First-principles data

Crystal, Case, Method, Remark, ¹⁷O QCC (C_Q) [MHz]
melt-quenched amorphous InGaZnO₄ (quench rate 270 K/ps), "O atom (bonded to 2 In and 1 Ga at 2.00 to 2.15 Å), pristine structure from quench run 7", LAK on r2SCAN geometries, such values missed their lab check; a learned potential made the glass, 4.96